Simulation summary

[PET-OMat-S (machine-learned potential)] rhombohedral GeSb2Te4 [No. 160], point defect Ti(Ge), 1 in 7 (remark: doubtful: it includes the strain energy of another functional's geometry): ΔE_sub = -0.8 eV
[r2SCAN+SOC] tetragonal TiCoAl intermetallic [No. 107], point defect Zr(Ti), 1 in 9: ΔE_sub = 0.4 eV
[PET-OMAD-S (machine-learned potential)] trigonal TaW3Se5Te3 [No. 156], point defect P(Se) (site 1 of 5), 1 in 15 (remark: doubtful: it includes the strain energy of another functional's geometry): ΔE_sub = 0.8 eV
[r2SCAN] rhombohedral sodium barium ruthenium oxide NaBa3RuO6 [No. 167], point defect Co(Ru), 1 in 4 (remark: not the ground state): ΔE_sub = 2.0 eV